Calculated properties

vdW-DF2 predicts that the (001) surface of CoNiInSb [P21] (15.3 Å film) has an average DOS within approximately ±0.2 eV of the Fermi level of 0.651 states/eV per atom. r²SCAN predicts that the Si_Te defect (site 5 of 5) in Ga7Te10 [R32] (sublattice concentration 1/20) has a calculated width of the largest electronic gap close to E_F of 0.703 eV and a calculated E_gap (HOMO-LUMO) of 0.703 eV. r²SCAN gives Cs3RbNi2Bi4 [Amm2] an electron band mass of 0.31 m_0. PBEsol predicts that half-Heusler DyPtSb has a lattice parameter along the a axis of 6.536 angstrom. r2SCAN+D3(BJ)+SOC predicts that Y4PdAg2Ga [R-3m] has an average DOS within approximately ±0.2 eV of the Fermi level of 0.642 states/eV per atom. HSE06 predicts that SrCu [R-3m] (remark: doubtful: it includes the strain energy of another functional's geometry) has a formation energy of -0.08 eV atom⁻¹. HSE06 predicts that SrCuInSeS2 [Cmc21] (remark: doubtful: it includes the strain energy of another functional's geometry) has an enthalpy of mixing ΔH_mix from the Cmcm end members SrCuInS3 and SrCuInSe3 of -3.82 meV atom⁻¹. r²SCAN gives a (110) film of Zr3Ti2Zn (about 9 Å thick, with Hf for the outermost Ti) an average DOS within approximately ±0.2 eV of the Fermi level of 0.952 states/eV per atom, a near-E_F spin polarization of -10.93 % and a largest local spin magnetic moment μ_spin of 0.494 Bohr magnetons. MACE-MPA-0 (machine-learned potential) predicts that the Zr_Sc defect in NaScP2S6 [Fdd2] (sublattice concentration 1/4) has an energy of substitution of 0.49 eV. PBEsol predicts that BaCa4Zn(1 1 0) [P4/mmm] (10.8 Å thin film) (remark: doubtful) has an average DOS within approximately ±0.2 eV of the Fermi level of 1.289 states/eV per atom. r²SCAN gives Pb5HgTe6(0 1 0) [C2/m] (13.5 Å thin film) a CBM depth below vacuum of 3.68 eV. r2SCAN+rVV10 predicts that Ca2PbSnO6(0 1 0) [P21/c] (11.6 Å thin film) has a γ_surf of 1.48 J/m2. TASK gives ordered Mg0.5Hg0.5S [Pmc21] a harmonic average of the effective mass of holes over crystal directions of 0.735 m_0. r²SCAN gives the (110) surface of FePt4Pd [P4/mmm] (3.9 Å film) (remark: doubtful) a γ_surf of 2.12 J/m2. PBEsol+DMFT predicts that the (11-20) surface of LiCrSe2 [P-3m1] (10.9 Å film) has a largest lasting magnetic moment of any d shell in the paramagnetic regime of 3.313 Bohr magnetons and a largest equal-time local magnetic moment of any d shell of 3.522 Bohr magnetons. PBEsol gives Hf2NiC(0 0 1) [Cmcm] (8.4 Å thin film) a calculated band gap E_g of 0.00 eV.